Calculated properties

Formula  Space group  Method  Volume [Å³ per atom]
tetragonal AuGaTe2  I-42d  HSE06  30